Crystal; Space group; Case; Method; Remark; Formation energy [eV]
BiGa2P; I-42d; neutral Bi-site vacancy (VBi), 32-atom cell, from the pure elements; DFT-HSE06; doubtful: it includes the strain energy of another functional's geometry; 2.70
Rh2Cu; P-3m1; neutral Cu vacancy, 27-atom cell, Rh-rich; DFT-r2SCAN; -; 1.70
N3Ti2Zr; P-3m1; neutral H in an interstitial position (H_i), 48-atom cell, from the pure elements; r2SCAN+rVV10; -; 1.79
NiSn2; Fm-3m; neutral Sn interstitial (Sn_i), 24-atom cell, Sn-rich; r2SCAN+SOC; doubtful; 4.32
Zr2Ta2WC5; Cm; neutral Zr vacancy (site 2 of 2), 30-atom cell, from the pure elements; vdW-DF2; doubtful: it includes the strain energy of another functional's geometry; 4.25
CHfNNb; P3m1; neutral C-site vacancy (VC) (next to 6 Nb), 32-atom cell, from the pure elements; DFT-PBEsol; -; 0.96
Au3Pt2Y3; P31m; neutral Pt antisite on the Au site (PtAu), 24-atom cell, from the pure elements; r2SCAN+SOC; doubtful: it includes the strain energy of another functional's geometry; -0.30
HfNbRh6; P4/mmm; neutral Nb antisite on the Rh site (NbRh) (site 2 of 2), 32-atom cell, from the pure elements; PET-MAD-S 1.6 (machine-learned potential); -; 0.73